Simulation summary

HSE06+D3 predicts that trigonal Hf<sub>4</sub>SnS<sub>9</sub>Se [P3m1, no. 156] (at 4 gigapascals) has a theoretical band gap of 1.05 eV.

PET-OMat-S (machine-learned potential) gives tetragonal Mg<sub>4</sub>ZrScFe<sub>2</sub>Rh<sub>8</sub> [I4/mmm, no. 139] a bulk modulus of 145 GPa.

LDA (VWN) predicts that cubic MgMnCoPt [F-43m, no. 216] (using the MgMnRhPt cell parameters) has a density of states within about 0.2 eV of the Fermi level of 0.808 states/eV per atom, a mean Fermi velocity of 2.354 10⁵ m/s, a spin polarisation near the Fermi level of -13.72 % and a largest spin moment on one atom of 3.309 μB.

DFT (r2SCAN) gives Sr2AlGaSn2H2 [P3m1] a density of 4.767 g/cm³, a mean distance to the nearest neighbour of 2.182 Å, a lattice constant a of 4.473 Å, a lattice constant c of 20.56 Å and a mean distance from the Sr site to its 3 nearest neighbours of 2.616 Å.

MACE-MPA-0 (machine-learned potential) gives Ba2CaRuSe6 [I4/m] an elastic constant C44 of 16.60 GPa, a Poisson's ratio (Hill average) of 0.323, a longitudinal speed of sound in a polycrystal of 3.769 km/s, a transverse speed of sound in a polycrystal of 1.927 km/s and an elastic Debye temperature of 210.7 K.

DFT (PBEsol) gives monoclinic Al<sub>8</sub>C<sub>2</sub>S<sub>7</sub>O [Cm, no. 8] (-1.5% (010) biaxial strain) an electron effective mass of 0.32 electron masses.

DFT-LDA gives CoNi7 [Fm-3m] (-0.5% biaxial strain in the (001) plane) a volume of 10.0 Å³ per atom.

DFT (PBEsol) gives K2H4SnS2O10 [P-1] a hole mass (harmonic mean over directions) of 1.319 m_e.

DFT (r2SCAN) predicts that A15 Mo<sub>3</sub>Sn [Pm-3n, no. 223] has a volume of 16.6 Å³ per atom.

TASK gives CaZrO3 [Amm2] (on the lattice of PbZrO3) an onset of strong absorption (10 per μm) of 5.931 eV, a reflectance at 589 nm of 9.526 %, a refractive index at 589 nm of 1.893, an extinction coefficient at 589 nm of 0.000, a refractive index at 193 nm of 2.697 and an extinction coefficient at 193 nm of 0.443. When unstrained CaZrO3 (orthorhombic perovskite, Pnma) is measured, the refractive index is 2.05 (at 589 nm, least principal value).

MACE-MPA-0 (machine-learned potential) gives rhombohedral Mg<sub>7</sub>SnO<sub>8</sub> [R-3m, no. 166] a formation energy of -2.56 eV per atom.

DFT (PBEsol) predicts that tetragonal Ce<sub>2</sub>CuRuSi<sub>2</sub> [P-4m2, no. 115] (+0.75% (001) biaxial strain) has a spin polarisation near the Fermi level of 39.07 %, a largest spin moment on one atom of 0.408 μB, an energy relative to the unstrained cell of 0.664 meV/atom and a mean in-plane stress, positive in tension of 0.803 GPa.